According to r²SCAN, Al2Ni4TiSc [P4/mmm] has a shear elastic modulus of 72.0 GPa, an E of 188 GPa, a Poisson's ratio σ of 0.30, a density of 6.08 g/cm^3, a B of 159 GPa and a universal anisotropy factor AU of 0.47. At the r2SCAN+rVV10 level, SnBi2S4 [Pnma] shows a shear elastic modulus of 22.0 GPa, an E of 55.0 GPa, a Poisson's ratio σ of 0.25, a density of 6.37 g/cm^3, a B of 33.8 GPa and a universal anisotropy factor AU of 0.54. At the r²SCAN level, In3Pt2 [P-3m1] shows a shear elastic modulus of 47.1 GPa, an E of 126 GPa, a Poisson's ratio σ of 0.34, a density of 12.1 g/cm^3, a B of 128 GPa and a universal anisotropy factor AU of 0.16. At the r2SCAN+rVV10 level, GaLa4PS2 [P2/m] shows a shear elastic modulus of 38.9 GPa, an E of 98.7 GPa, a Poisson's ratio σ of 0.27, a density of 5.47 g/cm^3, a B of 70.8 GPa and a universal anisotropy factor AU of 1.3. At the r²SCAN level, YNi4Cu8 [I4/mmm] shows a shear elastic modulus of 59.2 GPa, an E of 158 GPa, a Poisson's ratio σ of 0.33, a density of 8.54 g/cm^3, a B of 156 GPa and a universal anisotropy factor AU of 0.60. At the r2SCAN+rVV10 level, CuAg2GeTe4 [I-4] shows a shear elastic modulus of 12.2 GPa, an E of 34.1 GPa, a Poisson's ratio σ of 0.39, a density of 6.21 g/cm^3, a B of 52.7 GPa and a universal anisotropy factor AU of 1.1. At the r²SCAN level, OsCrKO6 [P312] shows a shear elastic modulus of 25.9 GPa, an E of 67.3 GPa, a Poisson's ratio σ of 0.30, a density of 4.74 g/cm^3, a B of 40.4 GPa and a universal anisotropy factor AU of 3.2. At the r²SCAN level, Sc2Pt2Ga3Sn [Cm] shows a shear elastic modulus of 56.2 GPa, an E of 147 GPa, a Poisson's ratio σ of 0.31, a density of 9.43 g/cm^3, a B of 124 GPa and a universal anisotropy factor AU of 0.83. At the r²SCAN level, CuNaAsO4 [P2_1/c] shows a shear elastic modulus of 44.0 GPa, an E of 113 GPa, a Poisson's ratio σ of 0.29, a density of 4.46 g/cm^3, a B of 83.3 GPa and a universal anisotropy factor AU of 0.37. According to r²SCAN, GaCuNb6 [Pm-3] has a shear elastic modulus of 61.2 GPa, an E of 164 GPa, a Poisson's ratio σ of 0.34, a density of 8.48 g/cm^3, a B of 175 GPa and a universal anisotropy factor AU of 0.65. According to r²SCAN, Al7Mn5Hf [Imm2] has a shear elastic modulus of 81.8 GPa, an E of 194 GPa, a Poisson's ratio σ of 0.18, a density of 5.59 g/cm^3, a B of 102 GPa and a universal anisotropy factor AU of 0.28. According to r2SCAN+U, Mn(SO2)2(AsF6)2 [Fdd2] has a shear elastic modulus of 6.2 GPa, an E of 15.7 GPa, a Poisson's ratio σ of 0.28, a density of 3.02 g/cm^3, a B of 9.7 GPa and a universal anisotropy factor AU of 1.7.